Within DFT (PBEsol), KH2NiPO5 (100) in Pmn21 (film thickness 11.0 Å) is found to have a surface energy of 0.45 J/m2. Within DFT (r2SCAN), La2Si2O7 (lanthanum disilicate) in C2/m is found to have a mean distance from La to its 6 nearest neighbours of 2.424 Å. Within MACE-MPA-0 (machine-learned potential), half-Heusler NiMnSb (110) (film thickness 6.2 Å) is found to have a surface energy of 1.11 J/m2. Within hybrid DFT (HSE06), Sc2Mn3Ge (10-10) in P63/mmc (film thickness 12.7 Å) (remark: doubtful) is found to have a work function of 3.30 eV. Within DFT (PBEsol), Mg2Hg3Zn2SbTe6 in P1 (dopants on mutually distant sites) (remark: doubtful: the cells may differ in a second way, such as a distortion that only some of them made, so their differences needn't come from the stated change) is found to have an interaction energy of the pair (negative for attraction) of 0.304 eV. ordered In0.2Ga0.8P (11-20) in R3m (film thickness 7.8 Å) was studied in HISS, where its computed band gap equals 2.22 eV. A (001) surface slab of Sr5Sn2 (around 8 Å in thickness) was studied in DFT (LDA), where its density of states within about 0.2 eV of the Fermi level equals 0.702 states/eV per atom. Within EAM (force field), the (0001) surface of Pt2Au in P-3m1 (7.0 Å film) is found to have a surface energy of 1.64 J/m2. A neutral aluminum vacancy (V_Al) (site 4 of 4) in In2Al4P5Sb in P3m1 (36-atom host supercell) was studied in TASK (remark: doubtful: the moment doesn't fit the electron count, so bands are partly filled on this k-mesh), where its net spin moment of the cell equals 2.111 μB and its largest spin moment on one atom equals 0.326 μB. Within DFT (PBEsol), titanium on the molybdenum site (Ti_Mo) in scheelite-type calcium molybdate in I41/a (1-in-8 replacement) is found to have a net spin moment of the cell of 2 μB and a largest spin moment on one atom of 0.339 μB. Within N12, YHf4Ru5 (101) in P4/mmm (film thickness 12.7 Å) is found to have a work function of 3.28 eV. ordered WSnTe1.5S2.5 in P1 was studied in rVV10, where its highest zone-centre vibration of the computed cell equals 343.1 cm⁻¹, its Poisson's ratio (Hill average) equals 0.343, its longitudinal speed of sound in a polycrystal equals 2.561 km/s, its transverse speed of sound in a polycrystal equals 1.252 km/s and its elastic Debye temperature equals 141.5 K. Within r2SCAN+D3(BJ)+SOC, La2Y2BiSb in Imma is found to have a density of states within about 0.4 eV of the Fermi level of 0.895 states/eV per atom and an energy of mixing from LaYBi and LaYSb in the P4/nmm structure of 1.731 meV/atom. Within DFT (r2SCAN), a neutral interstitial hydrogen atom (H_i) in SrGeP2O8 in C2/c (48-atom host supercell) is found to have a net spin moment of the cell of 1 μB and a largest spin moment on one atom of 0.246 μB. Sc4IrNi2 (0001) in R-3m (film thickness 7.2 Å) was studied in mBEEF, where its density of states within about 0.2 eV of the Fermi level equals 0.632 states/eV per atom. A neutral lanthanum vacancy (V_La) in LaCoAs2 in P4/nmm (32-atom supercell, elemental reference states) was studied in r2SCAN+rVV10 (remark: doubtful: it includes the strain energy of another functional's geometry), where its formation energy equals 4.53 eV. Within DFT (r2SCAN), mercury on the indium site (Hg_In) in InGaAlN3 in Cc (1-in-6 replacement) is found to have a lattice constant a of 9.877 Å, a lattice constant b of 5.689 Å, a lattice constant c of 5.263 Å, a mean distance from the doped site to its 4 nearest neighbours of 2.297 Å and a change in volume per atom of 0.714 %. A sheet of ZrTe was studied in r2SCAN+D3(BJ)-ATM, where its work function equals 3.72 eV. SrScCuTe3 in P21/m was studied in optB88-vdW, where its electron effective mass equals 0.63 m_e. Within OFR2, a two-dimensional (2D) nanosheet of ordered In0.5Ga0.5S0.5Te0.5 in P-3m1 (1 ML) (remark: doubtful) is found to have an ionization potential of 5.03 eV. A (001) surface slab of HfNb6Mo2 (~9 Å thick, indexed on the ordered crystal's axes, outermost Nb replaced by Ti) was studied in hybrid DFT (HSE06), where its computed band gap equals 0.00 eV. Within HSE06+D3(BJ), beryllium on the gallium site (Be_Ga) in beta-gallium telluride (doped with 6.25% beryllium) is found to have a computed gap between filled and empty levels of 0.000 eV. A neutral B vacancy in a sheet of BSe (36-atom cell) was studied in DFT (r2SCAN) (remark: doubtful), where its net spin moment of the cell equals 0.333 μB and its largest spin moment on one atom equals 0.065 μB. Within DFT (r2SCAN), sodium on the zirconium site (Na_Zr) in AlB2-type zirconium diboride in P6/mmm (doped with 5.56% sodium) is found to have a lattice constant a of 3.166 Å, a lattice constant c of 3.559 Å, a mean distance from the doped site to its 12 nearest neighbours of 2.556 Å and a change in volume per atom of 0.111 %.